| Formula | Symmetry | System | Functional | Remark | Result | experiment |
|---|---|---|---|---|---|---|
| TiGa13Al2As16 | R3, no. 146 | - | DFT-PBEsol | - | highest spin magnetic moment among all atomic sites 0.580 μ_B | - |
| CuBO2 | I-42d, no. 122 | Pb(B), 1 in 10 | DFT-PBEsol | - | computed widest band gap in the vicinity of the Fermi level 1.603 eV; computed energy gap between occupied and unoccupied states 0.000 eV | - |
| Ti5Mo | P-1, no. 2 | - | r²SCAN+SOC | - | E_form -0.02 eV per atom | - |
| Pb4SnS5 | I4/m, no. 87 | - | DFT-HSE06 | - | E_form -0.52 eV per atom | - |
| beta-V2O5 | - | Gd(V) (9-fold site), 1 in 8 | r²SCAN+D3(BJ) | - | substitutional energy -0.42 eV | - |
| Zn3CdGa2N2O4 | P1, no. 1 | - | SevenNet-l3i5 (machine-learned potential) | - | v_t (polycrystal) 2.905 km s⁻¹; Θ_D (elastic) 414.2 K | - |
| LaIr2Zn2B | P4/mmm, no. 123 | Ba(La), 1 in 4 | DFT-HSE06 | - | DOS within ~0.4 eV of E_F 0.268 states/eV per atom | - |
| VPO5 | P4/nmm, no. 129 | - | optB88-vdW | - | E_form -2.47 eV per atom | VPO5 (phase not stated): formation enthalpy = -1658.5 kJ/mol (298 K) |
| Cd3Se2Te | Cc, no. 9 | (010) surface, 3.8 Å film | vdW-DF-cx | - | ionization energy 5.59 eV | - |
| MnHfSb2 | P-3m1, no. 164 | (10-10) surface, 3.4 Å film | DFT-PBEsol | - | γ_surf 1.15 J/m² | - |
| La3P2 | R-3m, no. 166 | (11-20) surface, 4.1 Å film | WC | - | WF 1.53 eV | - |
| SnGe5SeTe5 | Pm, no. 6 | Ga(Sn), 1 in 4 | r²SCAN+rVV10 | doubtful: it includes the strain energy of another functional's geometry | substitutional energy 0.13 eV | - |
| Zr2TaSe6 | C2/m, no. 12 | 2D sheet, 1 layer | r²SCAN+D3(BJ) | - | E_form -1.23 eV per atom | - |
| BaAuSn | P63/mmc, no. 194 | (11-20) surface, 4.7 Å film | DFT-r2SCAN | - | WF 3.49 eV | - |
| Mo4Ni3 | Cmmm, no. 65 | Pb(Mo) (15-fold site), 1 in 16 | DFT-r2SCAN | - | DOS within ~0.4 eV of E_F 1.078 states/eV per atom | - |
| Ca2LaAgF8 | I4/mmm | neutral Ca vacancy, 24-atom cell | DFT-HSE06 | - | computed widest band gap in the vicinity of the Fermi level 4.413 eV; computed energy gap between occupied and unoccupied states 2.751 eV; net μ_spin per cell 2 μ_B; highest spin magnetic moment among all atomic sites 0.665 μ_B | - |
| MgCd2SSe2 | Cmc21, no. 36 | - | TASK | - | electron effective mass m* 0.24 mₑ | - |
| Fe3S | I-4, no. 82 | - | DFT-HSE06 | - | computed band gap E_g 0.00 eV | - |
| BaLaTe2 | P63/mmc, no. 194 | neutral V(Te), 32-atom cell, from the pure elements | DFT-r2SCAN | - | defect formation energy 4.62 eV | - |
| Nb2AuC | R-3m | Cd substituting for Au, 1 in 7 | MS-PBEl | doubtful: it includes the strain energy of another functional's geometry | substitutional energy 0.43 eV | - |
| orthorhombic CsO4I | - | (001) surface, 7.2 Å film | WC | - | EA 3.69 eV | - |
| LiNiH3 | Pm-3m | O substituting for H, 1 in 24 | DFT-HSE06 | - | DOS within ~0.4 eV of E_F 0.130 states/eV per atom | - |
| Zr3PTe14 | P1 | close pair | PET-OMAD-S+D3(BJ) (machine-learned potential) | doubtful: the cells may differ in a second way, such as a distortion that only some of them made, so their differences needn't come from the stated change | defect pairing energy (negative when pairing is favourable) -0.463 eV | - |
| Cd5HgS3TeSe2 | Cm, no. 8 | - | DFT-PBEsol | - | Cd5HgS3Te3–Cd5HgS3Se3 mixing energy (Cm endmembers as reference) 8.820 meV/atom | - |
| CuNiO2 | - | film with its surfaces parallel to the (100) planes, about 7 Å thick (on the ordered crystal's own axes), with Na for the outermost Cu | BEEF-vdW | - | magnetization M 0.10 μ_B/atom | - |
| Sn5Ge8Si | Cm, no. 8 | neutral V(Ge) (site 1 of 8), 42-atom cell | DFT-r2SCAN | - | DOS within ~0.4 eV of E_F 0.166 states/eV per atom | - |
| Hf6Fe5Rh | C2/m, no. 12 | Zr(Hf) (next to 6 Fe, 6 Hf and 2 Rh), 1 in 12 | MACE-MPA-0 (machine-learned potential) | - | substitutional energy 0.27 eV | - |
| HfCr2Al5 | C2/m | - | vdW-DF3-opt2 | - | DOS within ~0.4 eV of E_F 0.629 states/eV per atom | - |
| Sr2Au4AlSn3 | P-4m2, no. 115 | neutral V(Au) (site 2 of 3), 30-atom cell | WC | - | DOS within ~0.4 eV of E_F 0.431 states/eV per atom | - |
| ZrW2O8 | Pmn21 | Ta substituting for Zr, 1 in 4 | DFT-r2SCAN | - | unit-cell parameter a 5.897 angstrom; unit-cell parameter b 7.278 angstrom; unit-cell edge length c 9.159 angstrom; average distance from the dopant site to its 6 nearest neighbors 1.993 angstrom; relative change in mean atomic volume -1.333 % | - |
| ThCr2Si2-type GdIr2Si2 | - | Ga(Si), 1 in 10 | DFT-r2SCAN | not the ground state | DOS within ~0.4 eV of E_F 0.304 states/eV per atom; spin polarization near the Fermi level 3.03 %; net μ_spin per cell 35.55 μ_B; highest spin magnetic moment among all atomic sites 7.091 μ_B | - |
| Cr2Pd5Pt | I4/mmm, no. 139 | - | DFT-PBEsol | not the ground state | V/N 14.1 Å3/atom | - |